[r2SCAN on HSE06 geometries] GaAs, (Ga_As + B_Ga) complex, charge +1, spin 1/2, about Cs symmetry, nucleus: As with 1 B at 2.14 Å and 3 Ga at 2.47 to 2.49 Å, 3.47 Å from the atom with the most spin, mean of 2 alike (remark: probably depends on the cell's size; the isotropic part lacks core polarization; in a test radical the isotropic part was over 25% off the all-electron value): ⁷⁵As isotropic hyperfine coupling constant a_iso = 19.3 MHz, b(⁷⁵As) (anisotropic hf term, A∥ = a + 2b) = 4.45 MHz